DFT results

r²SCAN gives polar orthorhombic (Pca21) Hf0.5Zr0.5O2 with Dy on 6.25% of the cation sites and compensating vacancies on 1.56% of the O sites (stress-free, one quasi-random Hf15Zr15Dy2O63 cell) (remark: not checked against measurements) a lattice parameter a of 5.281 Å, a lattice constant b of 5.068 Å and a lattice constant c of 5.107 Å.

HSE06 on r²SCAN+rVV10 geometries predicts that free-standing wz-ZnO(0001) (bulk space group P6_3mc, thickness of 2 cation layers) (2×2 surface unit cell, area 36 Å², 2 F⁻ added to the positively charged face and an equal number of H⁺ to the negatively charged face) (remark: not checked against measurements) has a surface energy σ (mean of both faces, relative to the crystal and free HF at 0 K) of 0.24 J/m² and a formation energy from bulk wurtzite (P63mc) and free HF molecules at 0 K of 138.1 meV per cation.

r²SCAN gives a Zn atom (bonded to 4 O; 2.76 Å from the defect) at interstitial H (charge -1; as H on metal; nearest metals Zn at 1.6 Å, Zn at 1.7 Å, Ga at 2.3 Å, Zn at 2.8 Å and In at 3.1 Å) in amorphous InGaZnO_x (In/Ga/Zn molar ratio 1/3/6) (remark: such values missed their lab check; a learned potential made the glass; usually not the lowest form at this charge) a nuclear quadrupole coupling constant C_Q of ⁶⁷Zn of 24.3 MHz and a η$_{Q}$ of 0.18.

rev-vdW-DF2 predicts that an ordered monolayer of the alcohol C8H18O (R-OH → RO* + ½ H2, R = octyl) on clean W(110) (2-molecule cell, 4.04 molecules/nm²) has a number of gauche defects in the tails of 0 per cell, an average number of molecule–surface bonds of 3 per molecule and an avg. bond length, adsorbate O to substrate W of 2.22 Å.

GGA-PBEsol predicts that cation–anion codoped Pca2₁ HfO$_{2}$ (Y on 6.25% of cation sites, F on 3.12% of anion sites) (zero stress, one Hf$_{30}$Y$_{2}$O$_{62}$F$_{2}$ special quasirandom structure (SQS)) (remark: not checked against measurements) has a one third of the trace of the optical dielectric tensor of 5.02.

GGA-PBEsol gives the band of the antisymmetric Si-H stretch of SiH2 bonded to C and Ge (one mode per cell) at the reacting site after the step SiH3CH3(g) → SiH2CH3* + H* (at neighbouring atoms of two dimers in one row (bare Ge and bare Ge)) on adsorbate-free Si(001)-(2x1) (in-plane cell area of 2.4 nm²) (remark: the product may have lower forms) a mean internuclear distance r of the bonds taking part in the stretch of 1.499 Å.

rev-vdW-DF2//r²SCAN+rVV10 gives the reaction Sc* + 3 F* + 3 HI(g) → Sc vacancy + ScI3(g) + 3 HF(g) at a top Sc atom (originally bonded to 5 F) on ScF3(100) at its fivefold site (1.62 nm² cell) (remark: r2SCAN+rVV10 missed its lab check on which materials etch; the vacancy's form may be peculiar to r2SCAN+rVV10) an overall energy of reaction per atom etched of 5.87 eV.

DD-PBE0 gives F on O's site in amorphous In-Ga-Zn oxide (In:Ga:Zn = 3:1:2) (at an O site originally bonded to Ga at 1.90 Å, In at 2.04 Å, In at 2.20 Å, Fermi level at the conduction band minimum, against ½F2 and ½O2) (remark: a learned potential made the glass; not checked against measurements; one site in one model) a formation energy in charge state +1 of -1.14 eV and a formation energy in charge state -1 of 0.04 eV.

r²SCAN ΔSCF on HSE06 geometries predicts that a Zr atom (bonded to 5 O at 2.04 to 2.48 Å; 2.5 Å from the defect's centre; 2.0 Å into the amorphous ZrO2 from the interface) at an O vacancy (charge 0; 3.1 Å into the amorphous ZrO2 from the interface) in a stack of amorphous ZrO2 on amorphous Al2O3 (remark: atoms' shifts narrowly missed their lab check; one small model of the interface; includes a wider rearrangement of the stack) has a Zr 3d core-level shift with respect to the mean binding energy in the interior of a-ZrO$_{2}$ without the defect of -1.51 eV.

harmonic transition-state theory on RPBE//rev-vdW-DF2 predicts that the reaction Si2* → 2 Si* on Ru/Si-terminated CsCl-type RuSi(110) has a base-10 logarithm of the forward reaction rate constant in s⁻¹ at 200 °C of 4.5, a base-10 logarithm of the forward reaction rate constant in s⁻¹ at 300 °C of 6.1, a base-10 logarithm of the forward reaction rate constant in s⁻¹ at 400 °C of 7.1 and a log10 k$_{b}$ (s⁻¹ per site, unit coverages) at 300 °C of 8.6.

HSE predicts that W$_{In}$-O$_{i}$ in indium gallium zinc oxide (P2/m) (ordered cation arrangement, most stable geometry at each charge q) (remark: not checked against measurements) has a hydrostatic strain-induced shift in formation energy for charge state q = +3 at ΔV/V = -1.5%, with E$_{F}$ at the valence band maximum of 259 meV, a hydrostatic strain-induced shift in formation energy for charge state q = +3 at ΔV/V = +1.5%, with E$_{F}$ at the valence band maximum of -264 meV, a formation energy at -2% (001) biaxial strain relative to the unstrained crystal, charge state +3, Fermi level at the valence band maximum of -477 meV, a formation energy at +2% (001) biaxial strain relative to the unstrained crystal, charge state +3, Fermi level at the valence band maximum of 437 meV, a ΔE^f (q = +3, E$_{F}$ = E$_{v}$, σ ∥ [100], ε = -1%) of -2 meV and a ΔE^f (q = +3, E$_{F}$ = E$_{v}$, σ ∥ [100], ε = +1%) of 3 meV.

r²SCAN+rVV10//rev-vdW-DF2 gives the elementary step SiH$_{2}$I$_{2}$* → SiH$_{2}$I* + I* on the Si termination of tetragonal MoSi$_{2}$(112) at 12.1 nm⁻² O precoverage (in-plane cell area 1.24 nm²) (remark: the same calculation in rev-vdW-DF2 missed its lab check on clean surfaces' barriers; the layer has a lower arrangement that the search missed; the barrier may be too high, as the path starts above the reactants' lowest state; the surface itself rearranges; the layer rearranges into a higher form than its reference, and a lower one may exist; may include a further rebuilding of the surface; it binds differently on the clean surface) a difference in gas-referenced transition-state energy between the covered and clean surfaces (covered − clean) of 3.08 eV.

r²SCAN+rVV10 gives Ag adatom on free-standing 1L 1H-WS$_{2}$ with one top-face S atom exchanged for O (binding site reached from above the sheet) (remark: this method missed its lab check) a z − z$_{mid}$, with z$_{mid}$ the mid-plane of the sheet of 3.36 Å.

r²SCAN gives elemental iron (Im-3m) (tensile loading in the [111] direction, uniaxial stress state) (remark: functionals differ widely for this metal) a true stress at 15% elongation of 20.9 GPa, a true stress at 17.5% elongation of 22.4 GPa, a true stress at 20% elongation of 23.5 GPa and a true stress at 22.5% elongation of 24.2 GPa.

rev-vdW-DF2 gives HI adsorbed on the Mo/N-terminated (001) surface of β-Mo$_{2}$N a d$_{min}$(I–Mo), adsorbate I to surface Mo of 2.92 Å and an I-H bond length of the adsorbed species of 1.77 Å.

r²SCAN+rVV10 predicts that a vacuum-separated HfO$_{2}$ (001) slab containing 4 cation planes and constructed from the non-centrosymmetric orthorhombic structure (space group Pca2_1) (bulk P ∥ c, 1×2 cell, 1 × (O²⁻ addition at the +P face, O²⁻ removal at the −P face) per 52 Å² cell, ±P as cut) (remark: not checked against measurements; the film left that phase as it relaxed, and what it became depends on the search) has a Δd_1,2/d$_{bulk}$ (cation layers counted from the positive-polarization face) of 1.1 %, a Δd_2,3/d$_{bulk}$ (cation layers counted from the positive-polarization face) of 4.8 % and a Δd_3,4/d$_{bulk}$ (cation layers counted from the positive-polarization face) of 3.8 %.